Computed values

MnPdCu$_6$ in P-6m2 / r2SCAN meta-GGA / electronic density of states at the Fermi level N(E$_F$) 0.36 per eV per atom
CaAuAl in Pnma / r2SCAN meta-GGA / bare Drude plasma energy 4.03 eV / smallest eigenvalue of the unscreened plasma frequency tensor 3.45 eV / first (lowest) plasmon energy 12.63 eV / −ε$_1$/ε$_2$ at 633 nm 0.30 / absorptance averaged over the solar spectrum in the opaque limit 37 % / daylight transmittance of a 10 nm film 31 %
Ca5AuIn4 in P4/mmm / r2SCAN meta-GGA / Au 5d orbital occupancy per atom 9.8 / mean energy of the filled gold 5d states measured from the Fermi level -4.39 eV / In 5s orbital occupancy per atom 1.6 / mean energy of the filled indium 5s states measured from the Fermi level -5.32 eV / In 5p orbital occupancy per atom 2.8 / mean energy of the filled indium 5p states measured from the Fermi level -1.62 eV
Fe$_3$Ni$_6$Al in P2$_1$/m / r2SCAN meta-GGA / net spin moment 1.2 Bohr magnetons per atom
C$_6$H$_{14}$ClNO$_6$ in P2$_1$ / r2SCAN+rVV10 / closest H–O contact distance 0.99 Å / closest H–N contact distance 1.02 Å / closest C–H contact distance 1.09 Å / closest C–O contact distance 1.21 Å / closest O–Cl contact distance 1.44 Å
Sr$_3$CoRhO$_6$ in C2/c / r2SCAN+U / hole effective mass at 14° from the normal to the bc plane 3.4 m_e / hole effective mass along [010] 5.3 m_e / valence-band hole effective mass at an angle of 14° to c 8.0 m_e
PtCuAl$_4$ in P4/mmm / r2SCAN meta-GGA / bare Drude plasma energy 7.62 eV / smallest eigenvalue of the unscreened plasma frequency tensor 7.32 eV / first (lowest) plasmon energy 2.56 eV / spectral width of the transmission window above the plasmon 0.00 eV / −ε$_1$/ε$_2$ at 633 nm 2.6 / absorptance averaged over the solar spectrum in the opaque limit 24 %
HfRh6SiP3 in P-6 / r2SCAN meta-GGA / absorptive part of the interband relative permittivity at 0.5 eV 61 / absorptive part of the interband relative permittivity at 0.75 eV 31 / absorptive part of the interband relative permittivity at 1 eV 26 / absorptive part of the interband relative permittivity at 1.25 eV 24 / absorptive part of the interband relative permittivity at 1.5 eV 20 / absorptive part of the interband relative permittivity at 2 eV 22
Ca3Pd2Cu7 in R-3m / r2SCAN meta-GGA / bulk resistivity times mean free path along the axis where the product is largest 13.5 ×10⁻¹⁶ Ω m²
Sr$_3$Ni$_4$Ga$_4$ in I-43m / r2SCAN meta-GGA / strontium 4d density of states at the Fermi energy per eV per strontium atom 0.33 / nickel 3d density of states at the Fermi energy per eV per nickel atom 0.45 / gallium 4s density of states at the Fermi energy per eV per gallium atom 0.057 / gallium 4p density of states at the Fermi energy per eV per gallium atom 0.46
CoCu$_3$Be$_4$ in P4/mmm / r2SCAN meta-GGA / CIELAB lightness L* 87 / CIE 1976 a* coordinate 0.00 / color parameter b* 8 / C* (CIELAB color) 8
In$_3$ZrF$_7$ in P1 / r2SCAN+rVV10 / ΔE$_f$ -2.8 eV atom⁻¹
CePt$_2$Ge$_2$ in P4/nmm / r2SCAN meta-GGA / V/N 19 Å³ per atom
CaSn$_2$As$_2$ in R-3m / r2SCAN+rVV10 / absorptance averaged over the solar spectrum in the opaque limit 53 % / daylight transmittance of a 10 nm film 23 % / hyperbolic bandwidth 0.00 eV / mean interband ε″ (800–2500 nm) 9.1
SrCu$_5$Si$_2$ in Immm / r2SCAN meta-GGA / ΔE$_f$ -0.2 eV atom⁻¹
LaPtGeSi in Cmcm / r2SCAN meta-GGA (remark: metallic, and in good metals electrons carry most of the heat) / B/G 2.01 / v$_l$ 4.63 km/s / transverse speed of sound 2.53 km/s / average sound velocity 2.82 km/s / T$_{Debye}$ 308 K / theoretical minimum κ$_L$ 0.72 W/(m·K)
TaCoGa in P-62m / r2SCAN meta-GGA / calculated band gap with SOC 0.00 eV
Nb$_6$RuZn in Pm-3 / r2SCAN meta-GGA / plasma energy 3.77 eV / r.m.s. Fermi speed 4.26 ×10⁵ m/s / ρλ 15.6 ×10⁻¹⁶ Ω m²
Sc$_6$CoIr$_5$ in Cmmm / r2SCAN meta-GGA / electronic density of states at the Fermi level N(E$_F$) 0.19 per eV per atom
Ca$_{13}$Sc$_6$F$_{43}$ in R3 / HSE06 hybrid DFT / calculated energy gap 0.5 eV
NiS6Br2 in P-1 / r2SCAN+rVV10 shifted to the HSE06 gap / calculated absorption onset relative to the band gap 0.16 eV / direct-transition absorption onset at α = 10 × 10⁴ cm⁻¹ 3.23 eV / coefficient of direct absorption for 589 nm light 0.00 per μm / theoretical maximum power conversion efficiency of a 0.5 μm thick solar cell from direct absorption 13.4 %
Ca$_2$Zn$_{15}$Al$_2$ in R-3m / r2SCAN meta-GGA / ΔE$_f$ -0.2 eV atom⁻¹
SrMnF$_4$ in Cmc2$_1$ / r2SCAN+U / electron density-of-states effective mass 0.60 m_e / N$_C$ (300 K) 1.2e+19 cm^-3 / E(next same-spin CB) − E(lowest CB) 1.59 eV / hole effective mass 17 m_e / density-of-states mass m$_d$* for holes 25 m_e / N$_v$ at room temperature 3.1e+21 cm^-3
Au3Ga in Cmcm / r2SCAN meta-GGA / average Bader volume per Au atom 19.2 Å³ / average Bader volume per Ga atom 12.1 Å³
Nb2Pd4Au3 in C2/m / r2SCAN meta-GGA / bulk resistivity times mean free path along the axis where the product is largest 36.8 ×10⁻¹⁶ Ω m²
Sc$_3$CuC$_2$ in P6$_3$/mmc / r2SCAN meta-GGA / elastic constant C$_{11}$ 199 GPa / elastic constant C$_{12}$ 71.6 GPa / elastic constant C$_{13}$ 51.3 GPa / elastic constant C$_{33}$ 140 GPa / elastic constant C$_{44}$ 42.0 GPa
Ni2Zn3 in R-3m / r2SCAN meta-GGA / elastic constant C$_{11}$ 276 GPa / elastic constant C$_{12}$ 109 GPa / elastic constant C$_{13}$ 86.1 GPa / elastic constant C$_{33}$ 243 GPa / elastic constant C$_{44}$ 54.7 GPa / elastic constant C$_{14}$ -50.0 GPa
CuMnIrO$_6$ in P-1 / r2SCAN+U / V/N 10 Å³ per atom
Ca8Ag2Au in C2/m / r2SCAN meta-GGA / elastic constant C$_{44}$ 20.2 GPa / elastic constant C$_{55}$ 6.1 GPa / elastic constant C$_{66}$ 8.9 GPa / elastic constant C$_{15}$ -2.6 GPa / elastic constant C$_{25}$ -3.3 GPa / elastic constant C$_{35}$ 0.5 GPa
SmYGeBr2 in P3m1 / r2SCAN+rVV10 / closest Y–Ge contact distance 2.88 Å / closest Sm–Ge contact distance 2.91 Å / closest Y–Br contact distance 2.96 Å / closest Sm–Br contact distance 3.00 Å
LaPI in C2/m / r2SCAN+rVV10 / average net Bader charge per La atom 1.78 e / average net Bader charge per P atom -1.10 e / average net Bader charge per I atom -0.68 e
AgBiCoF6 in P-31c / r2SCAN+U / average Bader volume per Ag atom 20.7 Å³ / average Bader volume per Bi atom 18.4 Å³ / average Bader volume per Co atom 9.3 Å³ / average Bader volume per F atom 14.9 Å³